DFT results

[r2SCAN meta-GGA] Ni2Al3 (P-3m1), P trapped at a vacancy of Al, the lowest of the inequivalent Al sites, P next to 5 Ni and 6 Al: closest P-Ni contact = 2.35 Å, closest P-Al contact = 2.75 Å, off-centre distance of phosphorus from the closest ideal aluminum site (vacated) = 0.01 Å